Computed values

[Boltzmann equation in PET-MAD, on a structure that the potential relaxed and DFT didn't] ordered Ge0.5Si0.5 in P-6m2, No. 187, temperature: 300: average lattice thermal conductivity at room temperature from the Boltzmann transport equation with a machine-learned potential = 37.56 W m-1 K-1, lattice thermal conductivity along the most conductive direction at room temperature from the Boltzmann transport equation with a machine-learned potential = 46.27 W m-1 K-1, lattice thermal conductivity along the least conductive direction at room temperature (BTE, machine-learned potential) = 20.13 W m-1 K-1, lattice thermal conductivity anisotropy ratio κ_max/κ_min at room temperature (BTE, machine-learned potential) = 2.30, directionally averaged lattice thermal conductivity κL of the isotopically pure crystal at room temperature from the phonon BTE with an ML potential = 41.58 W m-1 K-1, phonon ⟨Γ/ω⟩ at room temperature (MLIP, BTE) = 0.4 %
[Boltzmann equation in PET-MAD, on a structure that the potential relaxed and DFT didn't] LuScAl2O6 in P2_1/m, No. 11, temperature: 300: average lattice thermal conductivity at room temperature from the Boltzmann transport equation with a machine-learned potential = 7.75 W m-1 K-1, lattice thermal conductivity along the most conductive direction at room temperature from the Boltzmann transport equation with a machine-learned potential = 8.30 W m-1 K-1, lattice thermal conductivity along the least conductive direction at room temperature (BTE, machine-learned potential) = 6.67 W m-1 K-1, lattice thermal conductivity anisotropy ratio κ_max/κ_min at room temperature (BTE, machine-learned potential) = 1.24, directionally averaged lattice thermal conductivity κL of the isotopically pure crystal at room temperature from the phonon BTE with an ML potential = 7.76 W m-1 K-1, phonon ⟨Γ/ω⟩ at room temperature (MLIP, BTE) = 1.4 %
[Boltzmann equation in PET-MAD, on a structure that the potential relaxed and DFT didn't] LaGaGeI in R-3m, No. 166, temperature: 300: average lattice thermal conductivity at room temperature from the Boltzmann transport equation with a machine-learned potential = 4.52 W m-1 K-1, directionally averaged lattice thermal conductivity κL of the isotopically pure crystal at room temperature from the phonon BTE with an ML potential = 4.55 W m-1 K-1, phonon ⟨Γ/ω⟩ at room temperature (MLIP, BTE) = 1.4 %, fractional contribution of the wave-like channel to κph at room temperature from the BTE using a machine-learning potential (MLP) = 4 %, four-phonon scattering fraction for heat-carrying phonons at room temperature (BTE, MLIP) = 8 %, mean free path above which phonons carry half of the heat at room temperature (Boltzmann transport, machine-learned potential) = 79.6 nm
[Boltzmann equation in PET-MAD, on a structure that the potential relaxed and DFT didn't] RbYSnF6 in P2_1/m, No. 11, temperature: 300: average lattice thermal conductivity at room temperature from the Boltzmann transport equation with a machine-learned potential = 1.04 W m-1 K-1, lattice thermal conductivity along the most conductive direction at room temperature from the Boltzmann transport equation with a machine-learned potential = 1.33 W m-1 K-1, lattice thermal conductivity along the least conductive direction at room temperature (BTE, machine-learned potential) = 0.72 W m-1 K-1, lattice thermal conductivity anisotropy ratio κ_max/κ_min at room temperature (BTE, machine-learned potential) = 1.86, directionally averaged lattice thermal conductivity κL of the isotopically pure crystal at room temperature from the phonon BTE with an ML potential = 1.04 W m-1 K-1, phonon ⟨Γ/ω⟩ at room temperature (MLIP, BTE) = 6.4 %